Simulation summary

crystal, space group, system, functional, remark, result
cubic CaF₂, -, B substitutional on Ca (BCa), DD-RSH-CAM, -, "shortest B–F bond length, q = -3 1.44 Å; magnitude of the B displacement from its lattice site for defect charge -3 1.78 Å; shortest B–Ca bond length, q = -5 2.47 Å; magnitude of the B displacement from its lattice site for defect charge -5 1.48 Å"
α-AlF₃, R-3c, B substitutional on F (BF), r2SCAN meta-GGA, this charge state isn't settled, "shortest B–F bond length, q = +4 1.40 Å; magnitude of the B displacement from its lattice site for defect charge +4 2.10 Å; shortest B–F bond length, q = +2 1.36 Å; magnitude of the B displacement from its lattice site for defect charge +2 1.43 Å; shortest B–F bond length, q = +1 1.40 Å; magnitude of the B displacement from its lattice site for defect charge +1 0.88 Å"